Calculated properties

Calculations on H2 adsorbed on a full inhibitor layer of hexafluoroacetylacetone (enol) (bound by Hhfac + NH2* → C5HO2F6* + NH3; 1.7 per nm²) on a-Si3N4 with an areal density of 4.3 per nm² for NH2 and 4.3 per nm² for NH (1.16 nm² supercell, gas pressure 10 Pa) with transition-state theory on rev-vdW-DF2//r²SCAN+rVV10 (remark: r2SCAN+rVV10 missed its lab check on layers' densities and losses; one patch of a glass that a learned potential made; the slab has a lower form) yield a log10 of the fractional coverage of physisorbed or chemisorbed intact molecules in equilibrium with the gas at 250 °C, not counting reactions of -7.1.
With transition-state theory on optB88-vdW//r²SCAN+rVV10, we obtain for Si3H8 adsorbed on Si(100)-(2×1), with one H on each dimer atom (1.18 nm² cell, gas at 10 Pa) (remark: not checked against measurements) a log10 of the fractional coverage of physisorbed or chemisorbed intact molecules in equilibrium with the gas at 250 °C, not counting reactions of -7.9.
Calculations on bis(diethylamino)silane adsorbed on a full inhibitor layer of (dimethylamino)trimethylsilane (bound by SiMe3(NMe2) + H* → SiC3H9* + C2H7N; 0.7 per nm²) on methylated amorphous SiO2 with 2.8 × 10¹⁴ Si-CH3/cm² and 1.4 × 10¹⁴ OH/cm² (SiOCH model) (1.45 nm² supercell, gas pressure 10 Pa) with transition-state theory on rev-vdW-DF2//r²SCAN+rVV10 (remark: not checked against measurements; one patch of a glass that a learned potential made; the slab may have a lower form; with estimated vibrations) yield a log10 of the fractional coverage of physisorbed or chemisorbed intact molecules in equilibrium with the gas at 250 °C, not counting reactions of -8.8.
Calculations on HfCl4 adsorbed on a full inhibitor layer of 1-hexyne (bound by BuCCH → C6H9* + ½ H2; 6.3 per nm²) on bare Ru(0001) (1.57 nm² cell, gas at 10 Pa) with transition-state theory on r²SCAN+rVV10 (remark: not checked against measurements; with estimated vibrations) yield a log10 of the fractional coverage of physisorbed or chemisorbed intact molecules in equilibrium with the gas at 250 °C, not counting reactions of -10.2.
With transition-state theory on rev-vdW-DF2//r²SCAN+rVV10, we obtain for butyltrihydroxysilane adsorbed on bare Mo(110) surface (1.12 nm² supercell, gas pressure 10 Pa) (remark: this method missed its lab check on desorption) a log10 of the fractional coverage of physisorbed or chemisorbed intact molecules in equilibrium with the gas at 250 °C, not counting reactions of -0.3.
With transition-state theory on r²SCAN+rVV10, we obtain for MoO2Br2 adsorbed on a full inhibitor layer of acetylacetone (enol) (bound by Hacac → C5H7O2* + ½ H2; 3.4 per nm²), less one molecule per cell, on TiN(100) (clean surface) (1.78 nm² supercell, gas pressure 10 Pa) (remark: not checked against measurements; the adsorbed precursor is ionized, so this holds only at about one per cell; with estimated vibrations) a log10 of the fractional coverage of physisorbed or chemisorbed intact molecules in equilibrium with the gas at 400 °C, not counting reactions of -5.2.
Calculations on pentanenitrile adsorbed on a-Al2O3 with a surface OH coverage of 7.2 per nm² (1.11 nm² supercell, gas pressure 10 Pa) with transition-state theory on optB88-vdW//r²SCAN+rVV10 (remark: not checked against measurements; one patch of a glass that a learned potential made; the slab has a lower form) yield a log10 of the fractional coverage of physisorbed or chemisorbed intact molecules in equilibrium with the gas at 250 °C, not counting reactions of -2.1.
Calculations on methoxo(methyl)bis(methylcyclopentadienyl)hafnium adsorbed on a full inhibitor layer of butylphosphonic acid (bound by BuPO3H2 → PC4H10O3* + ½ H2; 5.4 per nm²), less one molecule per cell, on bare Cu(111) (1.48 nm² cell, gas at 10 Pa) with transition-state theory on r²SCAN+rVV10 (remark: not checked against measurements; the reference layer relaxed to a lower form; with estimated vibrations) yield a log10 of the fractional coverage of physisorbed or chemisorbed intact molecules in equilibrium with the gas at 250 °C, not counting reactions of -9.9.
Calculations on tricarbonyl(trimethylenemethane)ruthenium adsorbed on a full inhibitor layer of acetylacetone (enol) (bound by Hacac + OH* → C5H7O2* + H2O; 3.0 per nm²) on hydroxylated monoclinic ZrO2(-111), with 4.5 bridging OH per nm² (1.33 nm² cell, gas at 10 Pa) with transition-state theory on ωB97M-V//r²SCAN+rVV10 (remark: not checked against measurements; with estimated vibrations) yield a log10 of the fractional coverage of physisorbed or chemisorbed intact molecules in equilibrium with the gas at 250 °C, not counting reactions of -9.4.
Calculations on MoO2Cl2 adsorbed on a full inhibitor layer of aniline (bound by aniline → C6H6N* + ½ H2; 2.0 per nm²), less one molecule per cell, on bare W(110) (1.48 nm² cell, gas at 10 Pa) with transition-state theory on r²SCAN+rVV10 (remark: not checked against measurements; with estimated vibrations) yield a log10 of the fractional coverage of physisorbed or chemisorbed intact molecules in equilibrium with the gas at 400 °C, not counting reactions of 0.0.
With transition-state theory on r²SCAN+rVV10, we obtain for butanethiol adsorbed on aminated (001) surface of monoclinic HfO2 with bridging NH2 and OH densities of 3.8 and 3.8 nm⁻², respectively (1.06 nm² supercell, gas pressure 10 Pa) (remark: not checked against measurements; the slab has a lower form) a log10 of the fractional coverage of physisorbed or chemisorbed intact molecules in equilibrium with the gas at 250 °C, not counting reactions of -6.2.
Calculations on tetrakis(dimethylamido)hafnium adsorbed on a full inhibitor layer of 3-hexyne (bound by hexyne + H* → C6H11*; 2.7 per nm²) on a-TiO2 with a surface OH coverage of 4.1 per nm² (1.46 nm² supercell, gas pressure 10 Pa) with transition-state theory on r²SCAN+rVV10 (remark: not checked against measurements; one patch of a glass that a learned potential made; with estimated vibrations) yield a log10 of the fractional coverage of physisorbed or chemisorbed intact molecules in equilibrium with the gas at 250 °C, not counting reactions of -9.6.
Calculations on tricarbonyl(trimethylenemethane)ruthenium adsorbed on bare Co(0001) surface (0.84 nm² supercell, gas pressure 10 Pa) with transition-state theory on optB88-vdW//r²SCAN+rVV10 (remark: not checked against measurements; the adsorbed molecule has a nearly broken bond) yield a log10 of the fractional coverage of physisorbed or chemisorbed intact molecules in equilibrium with the gas at 250 °C, not counting reactions of 0.0.